Compound & Symmetry & System & Theory & Remark & Result \\
\hline
ilmenite-type ZnGeO3 & R-3 & Nb substituting for Ge, 1 in 8 & r²SCAN & - & total spin magnetic moment of the cell 0.926 μ_B; highest spin moment of any atom 0.490 μ_B \\
Co2AlSi2 & P-3m1 & Sc substituting for Al, 1 in 9 & GGA-PBEsol & - & substitution energy 0.5 eV \\
(010)-oriented Rb2NaMnO4 surface & P2_1/m & film 14.9 angstroms in thickness & r²SCAN & - & CBM depth below vacuum 2.5 eV \\
NiSbO2 & C222_1 & - & r²SCAN & - & magnetic moment per atom 0.3 μB per atom \\
K2SnZrSe4 & P2/m & Zr-site In, 1 out of 4 & HSE & - & calculated largest eigenvalue gap in the neighborhood of the Fermi level 0.389 eV; calculated electronic gap between occupied and empty levels 0.000 eV \\
(110)-oriented TiNbV surface & P4/nmm & film 4.5 angstroms in thickness & HSE & - & workfunction 4.4 eV \\
ScTeI & Pmmn & sheet, 3 layers & HSE06+D3 & doubtful & CBM effective mass 0.46 m0 \\
La3Rh2In3 & P-62m & (10-10) surface, 19.8 Å film & SCAN+rVV10 & doubtful: it includes the strain energy of another functional's geometry & γ_surf 1.1 J/m^2 \\